Computed values

[ωB97M-V/SMD//B3LYP-D4] low-k OSG Si-O hydrolysis (aqueous, ethylenediamine-assisted, cluster model Si(OSiH3)2(CH3)-OSiH3), 3 additional explicit water molecules, 1 M etchant, associative mechanism (remark: this method missed its lab check): gas-phase electronic part of the Gibbs energy barrier at 25 °C = -23.5 kJ/mol, continuum solvation part of the Gibbs energy barrier at 25 °C = 16.3 kJ/mol, zero-point part of the Gibbs energy barrier at 25 °C = 5.9 kJ/mol, thermal enthalpy part of the Gibbs energy barrier at 25 °C = -5.1 kJ/mol, entropic (-TΔS) part of the Gibbs energy barrier at 25 °C = 69.2 kJ/mol